zinc-blende SiGe (F-43m, #216), Y replacing Si, an ordered alloy, charge 0, spin 1/2, about Cs symmetry, nucleus: Si with 4 Ge at 2.37 to 2.42 Å, 2.37 Å from the atom with the most spin, mean of 2 alike by DD-PBE0 on HSE06 geometries (remark: sensitive to the k-mesh; the isotropic part lacks core polarization) → ²⁹Si Fermi contact term -23.0 MHz, anisotropic ²⁹Si hyperfine constant b (A∥ = a + 2b) -2.26 MHz
HfZrO4 (P21), Rh on Hf's site, an ordered alloy by r2SCAN with HSE06 band edges → lowest stable charge state -5 e
a single Co adatom on two layers of pseudomorphic W on Ta(110) by r2SCAN+rVV10 (remark: the added element's arrangement is assumed) → minimum adatom–W distance at the TS of the lowest-barrier hop 2.37 Å, z_TS − z_top(clean) for the lowest-barrier hop 1.80 Å, q_Bader at the saddle point of the easiest hop -0.22 e, abs(m_s) of the adatom from Hirshfeld partitioning, saddle point of the lowest-barrier hop 1.90 μB
aqueous conversion of [Ge(H2PO4)(H2O)3]⁺ (seesaw, singlet, ligand bound by 1 phosphoryl O, protonated at phosphoryl O ×2) to [Ge(H2PO4)(H2O)2]⁺ (trigonal pyramidal, singlet, ligand bound by 1 phosphoryl O, protonated at phosphoryl O ×2), balanced by liquid water; ligand, in any protonation state: phosphate by r2SCAN-D4/SMD//B3LYP-D4 with no outer waters (remark: not checked against measurements) → standard ΔG at 25 °C 14.1 kJ/mol
tetragonal Ta4N5 (I4/m, #87), Nb interstitial by PBEsol on r2SCAN geometries (remark: not checked against measurements) → heat of solution of Nb from bulk niobium 0.13 eV
product complex (PC) for GaClF2 + HCl → GaCl2F + HF (protolysis, gas phase), total electron spin 0 by PBE0-D3(BJ)//ωB97X-D3(BJ) (remark: not checked against measurements) → 298 K enthalpy referenced to the isolated reactants -72.3 kJ/mol
fluorinated (001) surface of monoclinic HfO2 with a bridging F coverage of 7.6 nm⁻², surface Hf atom (bonded to 4 O and 2 F, and to N of the adsorbate; 1.1 Å below the adsorbate-free surface's top heavy atom) beside intact adsorbed N2, at a coverage of 0.95/nm² by r2SCAN on r2SCAN+rVV10 geometries (remark: one of several forms of this termination; the surface is metastable, as it has a lower form) → Bader effective charge of hafnium in the ground state 2.65 e, final-state Bader charge of Hf, including the core-hole charge 2.83 e
Si2H6* → 2 SiH3* at the Co/Si-terminated CoSi(100) surface covered beforehand by 3.4 CO per square nanometre, supercell area of 1.17 nm² by rev-vdW-DF2 (remark: this method missed its lab check on clean surfaces' barriers) → transition-state energy relative to the separately adsorbed products 0.95 eV, transition-state level on the energy profile, with the gas-phase reactant as zero -1.78 eV
hexagonal tantalum disilicide (TaSi2) (P6_222, #180), nitrogen trapped by the silicon vacancy, N with 1 Si and 2 Ta neighbors by r2SCAN → shortest N-Si interatomic distance 1.76 Å, shortest N-Ta interatomic distance 1.99 Å, N–vacancy distance (vacancy on the nearest ideal Si site) 1.27 Å
nitrogen on the oxygen site near the interface of a-SiO2 on a-InGaZnO4, 6.5 Å from interface 1 in a-InGaZnO4, coordinated by 1 Ga, 1 In and 1 Zn by HSE06 (remark: one site in one model; its depth differs with its charge) → net magnetic moment (spin only) in charge state +1 0.00 μB, d_min of the N atom (bond to O, q = +1) 1.494 Å, IAO charge on the nitrogen atom (q = +1) -0.73 e
formation of [Sn(C3H2O4)2]²⁻ from [Sn(C3H2O4)(H2O)2] and C3H2O4²⁻ with release of 2 H2O in aqueous solution, ligand, in any protonation state: malonate by r2SCAN-D4/SMD//B3LYP-D4 with no outer waters (remark: the same calculation in ωB97M-V/SMD missed its lab check; the method's mean absolute error on like measurements is 10.1 log units) → log10 of the association constant at 25 °C 11.8
diamond cubic silicon (Fd-3m, #227), complex formed by the Cr interstitial and a substitutional Zn dopant, charge 0, spin 2, about Cs symmetry, nucleus: Si with 3 Si at 2.34 to 2.38 Å, 1 Zn at 2.43 Å and 1 Cr at 2.70 Å, 2.7 Å from the atom with the most spin by r2SCAN on HSE06 geometries → Voronoi atomic spin population ρ 0.066 electrons
3-atom Al cluster on bare C54-TiSi2(001), lowest-energy structure found, unreacted with the surface by r2SCAN+rVV10 (remark: this method missed its lab check; rests on an intact structure that is metastable against reacting with the surface; the thin slab distorts; the surface is metastable, as it has a lower form) → average adatom–adatom binding energy per atom of the cluster, isolated-adatom reference (positive = attractive) 0.40 eV, adatom detachment energy (one atom, final state an isolated adatom) 0.56 eV
amorphous gallium-zinc oxide (1:2 Ga:Zn), Zn atom (bonded to 4 O; 3.21 Å from the defect) at an O vacancy (charge 0; the missing O was bonded to 1 Ga and 3 Zn; nearest metals Zn at 1.7 Å, Zn at 1.8 Å, Zn at 1.9 Å, Ga at 3.0 Å and Zn at 3.2 Å) by HSE06 on r2SCAN geometries (remark: such values missed their lab check; a learned potential made the glass; includes a lasting rearrangement of the glass) → ⁶⁷Zn quadrupole coupling C_Q (eQV_zz/h) -33.6 MHz
quartz (silica) (P3_221, #154), complex formed by the Cu interstitial and Hf replacing Si, charge 0, spin 1/2, about C1 symmetry, nucleus: O with 2 Si at 1.63 to 1.64 Å and 1 Cu at 2.14 Å, 2.14 Å from the atom with the most spin by HSE06 (remark: this charge is never the stable one) → N_p↑ − N_p↓ in the atom's PAW sphere 0.009 electrons
hydroxylated α-Al2O3(0001) surface with 15.3 bridging OH groups per nm², O atom (in C4H13AlNO; bonded to H and Al; accepting an H bond from O) of the adsorbed product of the step O-AlH2(NEtMe2)* + H2O → O-AlH(OH)(NEtMe2)* + H2 (earlier: AlH3(NEtMe2) binds at O-H and loses H as H2), at a coverage of 0.73/nm² by HSE06 ΔSCF on r2SCAN+rVV10 geometries (remark: not checked against measurements; the product may have lower forms) → ΔE_B(O 1s) relative to O bound to 2 H in H2O(g) -5.13 eV
tetragonal MgZnSe2 (P-4m2, #115), Sn replacing Se, chemically ordered alloy by r2SCAN+rVV10 with HSE06 band edges → ZPL position for electron capture by a center of charge +1 1.62 eV, relaxation energy for electron capture in charge state +1 0.52 eV, avg. phonon energy (e⁻ capture at q = +1) 22 meV, lower bound on the Huang–Rhys factor S for electron capture in charge state +1 24.0, configuration-coordinate crossing-point barrier for electron capture by the +1 charge state 0.57 eV, PL FWHM (300 K, electron capture, initial charge +1) 0.40 eV
reaction Ru(chd)(CO)3* → Ru(cyclo[CH2CHCHCHCHCH])(CO)3* + H* on Al-terminated RuAl(100) precovered with 22.3 Ru per nm², 1.61 nm² cell, chd: 1,3-cyclohexadiene by harmonic transition-state theory on r2SCAN+rVV10//rev-vdW-DF2 (remark: the same calculation in rev-vdW-DF2 missed its lab check on clean surfaces' barriers; may include the slab's own magnetism; the program warned about an electronic state; the layer rearranges into a higher form than its reference, and a lower one may exist; the search may have missed a lower arrangement of the layer; may be too fast, as any rise to the separated fragments isn't counted; further bonds break past the saddle) → log10 of the reaction probability per gas-surface collision at 300 °C 0.0
amorphous gallium-zinc oxide (1:1 Ga:Zn), O atom (bonded to 1 Ga and 3 Zn; 3.30 Å from the defect) at an O vacancy (charge 0; the missing O was bonded to 1 Ga and 2 Zn; nearest metals Ga at 1.5 Å, Zn at 1.8 Å, Zn at 2.1 Å, Ga at 2.8 Å and Ga at 3.3 Å) by r2SCAN (remark: not checked against measurements; a learned potential made the glass; with the core hole its sign may differ) → initial-state contribution to the O 1s binding energy shift from the average over O atoms in the defect-free film -0.33 eV, change in the atom's initial-state O 1s binding energy on introducing the defect 0.00 eV
amorphous In-Ga-Zn oxide (In:Ga:Zn = 4:2:3), O atom (bonded to 1 In and 2 Ga; to 2 In and 2 Ga without the defect; 3.05 Å from the defect) at an O vacancy (charge 0; the missing O was bonded to 2 In and 2 Zn; nearest metals Zn at 1.8 Å, In at 1.9 Å, Zn at 2.1 Å, In at 2.4 Å and Ga at 3.4 Å) by r2SCAN (remark: not checked against measurements; a learned potential made the glass; with the core hole its sign may differ) → initial-state contribution to the O 1s binding energy shift from the average over O atoms in the defect-free film -0.09 eV, change in the atom's initial-state O 1s binding energy on introducing the defect -0.20 eV
Mn solute at the fcc Ir Σ3 (111)[1-10] STGB (coherent twin), on Ir sites, solute coverage 5.21 atoms/nm² by r2SCAN + Landauer transport (remark: this method missed its lab check on pure metals' clean boundaries; what a magnetic solute adds depends strongly on the functional; may not be converged) → solute-induced increase in specific grain boundary resistance 0.34 fΩ m², specific resistance 0.437 fΩ m², mean reflection coefficient for electrons 45.3 %, specific Landauer conductance (per unit area) 1.036 ×10¹⁵ S/m²
bixbyite indium oxide (Ia-3, #206), Zn replacing In, In site with 6 O ligands, mean bond length 2.19 Å, net spin moment 1 μB when the charge is 0 and 0 μB when it is -1, metastable geometry at charge 0 by DD-r2SCAN + one-dimensional multiphonon theory with HSE06 coupling (remark: the same atoms are lower as another defect; other routes probably dominate; such values missed their lab check badly, and real capture can be far faster) → electron capture cross section by direct multiphonon emission at 300 K for the defect in charge state 0 9.8e-21 cm²
single palladium adatom at a close-packed step of Ni(100) by RPBE → closest Ni contact distance at the base of the step 2.55 Å, Bader atomic charge at the step foot -0.22 e, unsigned Hirshfeld atomic spin moment at the foot of the step 0.24 μB
TaH(NH2)Cp2 adsorbed on N-terminated ε-TaN(10-11) by optB88-vdW//rev-vdW-DF2 (remark: the same calculation in rev-vdW-DF2 missed its lab check; an adsorbate's ring lies on the surface, and has nearly left its metal) → formation energy referenced to solid Ta and gas-phase CH4, NH3 and H2 6.57 eV
near-interfacial O_i defect in an a-ZrO2/a-Al2O3 stack, depth 2.7 Å in a-ZrO2 from interface 1, q = +2: 1 Al and 1 O neighbours, q = -2: 3 Al neighbours, E_F = E_VBM(a-ZrO2), referenced to gas-phase O2 by r2SCAN (remark: one site in one model; includes a wider rearrangement of the stack; not converged with the cell's size; its depth differs with its charge; not checked against measurements) → formation energy for a defect charge of -1 2.08 eV, formation energy for a defect charge of -2 2.81 eV
Pca2₁ HfO2 with La on 6.25% and V on 6.25% of the cation sites, stress-free cell, one SQS of composition Hf28La2V2O64, uniform +P to -P reversal, polar ↔ spacer layers by r2SCAN+rVV10 (remark: another path to the same state is lower) → saddle-point volume per cation site 35.77 Å3, computed band gap E_g (at the transition state) 2.42 eV
amorphous Ga-Zn oxide (Ga:Zn = 2:1), Ga atom (neighbours O at 1.84, 1.86 and 1.87 Å; H at 1.60 Å; nearest metal Zn at 3.06 Å; 1.6 Å from the defect) at an O vacancy holding one H (charge 0; as H on metal; the missing O was bonded to 2 Ga and 1 Zn; nearest metals Ga at 1.8 Å, Ga at 2.0 Å, Zn at 2.4 Å, Ga at 3.6 Å and Ga at 3.6 Å) by LAK on r2SCAN geometries (remark: not checked against measurements; a learned potential made the glass; it may ionize in a larger cell; the isotropic part lacks core polarization; this form is never the stable one in HSE06) → isotropic ⁶⁹Ga hyperfine interaction A_iso 724 MHz, ⁶⁹Ga principal hyperfine coupling (smallest in magnitude) 702 MHz, principal ⁶⁹Ga HFCC (middle in magnitude) 702 MHz, ⁶⁹Ga HFC tensor principal value of greatest magnitude 767 MHz
single Pt atom adsorbed at an A-type, square-microfaceted step of Zr(0001) by transition-state theory on r2SCAN+rVV10 with PBEsol's prefactor (remark: this method missed its lab check on barriers; the slab's magnetism may be an artefact; the prefactor is assumed, and may be tenfold off) → step-edge exchange rate per path for adatom descent at 25 °C 5.4e+06 s⁻¹, step-edge exchange rate per path for adatom descent at 100 °C 7.2e+07 s⁻¹, step-edge exchange rate per path for adatom descent at 250 °C 1.4e+09 s⁻¹, step-edge exchange rate per path for adatom descent at 400 °C 7.2e+09 s⁻¹
P6₃mc phase of AlN with 1.39% of its aluminum atoms replaced by tin (6.7×10²⁰ cm⁻³), neutral dopants in a periodic supercell, undoped r2SCAN lattice parameters, without SOC by LAK on r2SCAN geometries (remark: not checked against measurements; the conduction band edge is ill-defined) → dopant-induced shift of the lowest split conduction-band-edge level in the minority spin channel -0.576 eV, spectral weight carried by the lowest level split from the bottom of the conduction band, for minority spin 41 %, ΔE_CBM (doped − undoped, 2nd-lowest sublevel, minority spin) 0.214 eV, 2nd-lowest E_c sublevel spectral weight (minority spin) 55 %
scission of surface-bound HCOOH into surface-bound HCO and OH on Mo(321) predosed with Cl to 7.2 atoms/nm², supercell area of 1.11 nm² by harmonic transition-state theory on optB88-vdW//rev-vdW-DF2 (remark: the same calculation in rev-vdW-DF2 missed its lab check on clean surfaces' barriers; the layer rearranges into a higher form than its reference, and a lower one may exist) → log₁₀ of the forward rate constant k_f (s⁻¹) at 200 °C 8.8, log₁₀ of the forward rate constant k_f (s⁻¹) at 300 °C 9.5, log₁₀ of the forward rate constant k_f (s⁻¹) at 400 °C 10.1
SiIN(CH3)2(ads) → N(CH3)2(ads) + SiI(ads) on mixed-terminated (Si/Ti) Ti5Si3(0001) by optB88-vdW//rev-vdW-DF2 (remark: not checked against measurements; the program warned about an electronic state) → ΔE of reaction with adsorbates at infinite separation 0.22 eV
aqueous cleavage of the Si-O bond of Si(OH)3-OSO2OH (a cluster model of SiO2 in sulfuric acid) by water (helped by NH3), 3 extra explicit H2O, [etchant] = 1 M, associative pathway by r2SCAN-D4/SMD//B3LYP-D4 (remark: this method missed its lab check) → Gibbs free energy barrier at 25 °C (largest rise from the reactants or any preceding minimum) 32.7 kJ/mol, decadic logarithm of the Eyring–Polanyi rate per bond in s⁻¹ at 25 °C with etchant at 1 mol dm⁻³ 7.1